DFT results

According to HSE06, a neutral Zn-on-Ge antisite (Zn_{Ge}) in Rb2ZnGe [Cmcm] (32-atom cell) (remark: doubtful) has a theoretical widest DOS gap near the Fermi level EF of 0.276 eV. At the GFN1-xTB (tight binding) level, Ag12CuAu [Cmmm] shows a mixing energy relative to Ag6Cu and Ag6Au in the I4/mmm structure of 4.387 meV/atom.